compound; symmetry; case; method; result; lab value
ordered Hf0.5Zr0.5O2; #115; under 6 GPa; DFT-PBE; lowest optical phonon at the zone centre (negative if imaginary) 98.29 cm⁻¹; -
CdHgS2; R3m; +0.5% uniaxial strain along [11-20]; Stillinger-Weber (force field); lowest optical phonon at the zone centre (negative if imaginary) 74.29 cm⁻¹; -
lithium orthoniobate (Li3NbO4); #62; -; PET-OMat-S+D3(BJ) (machine-learned potential); lowest optical phonon at the zone centre (negative if imaginary) 72.29 cm⁻¹; -
fluorite-type cobalt disilicide; -; biaxially strained by +2.4% in the (001) plane; CHGNet 0.3.0 (machine-learned potential); lowest optical phonon at the zone centre (negative if imaginary) -94.34 cm⁻¹; -
tetragonal BaTiO3; P4mm; -; DFT-PBEsol; "lowest optical phonon at the zone centre (negative if imaginary) -117.2 cm⁻¹; mean electronic relative permittivity 6.202; long-wavelength refractive index (mean over directions) 2.490; birefringence (extraordinary less ordinary index) -0.158"; electronic permittivity = 5.8 (square of refractive index), refractive index = 2.4 (average), size of the birefringence = 0.064 (single crystal, at 600 nm)
TaSi3C4; #156; -; SevenNet-0 (machine-learned potential); lowest optical phonon at the zone centre (negative if imaginary) 91.23 cm⁻¹; -
ordered In0.5Ga0.5Sb; #156; -; DFT (LDA); lowest optical phonon at the zone centre (negative if imaginary) 31.96 cm⁻¹; -
ordered In2S1.5Se1.5; #155; -3.6% biaxial strain in (10-10), no Poisson relaxation; PET-MAD-S 1.6 (machine-learned potential); lowest optical phonon at the zone centre (negative if imaginary) 52.42 cm⁻¹; -
InAlNSb; R3m; -; DFT (r2SCAN); lowest optical phonon at the zone centre (negative if imaginary) 68.91 cm⁻¹; -
Al8Cu3Ni; #5; -; SevenNet-0 (machine-learned potential); lowest optical phonon at the zone centre (negative if imaginary) 40.65 cm⁻¹; -
PbZrSr2O6; #225; -; DFT-PBEsol; "lowest optical phonon at the zone centre (negative if imaginary) -188.3 cm⁻¹; mean electronic relative permittivity 4.809; long-wavelength refractive index (mean over directions) 2.193; birefringence (extraordinary less ordinary index) 0.000"; -
Na6SbBi; #187; -; PET-MAD-S 1.6 (machine-learned potential); lowest optical phonon at the zone centre (negative if imaginary) 35.77 cm⁻¹; -